DFT results

Q: What does DFT-PBE give for YAlO<sub>3</sub> [Cm]?
A: The average distance from the Y site to its first coordination shell is 2.272 angstrom.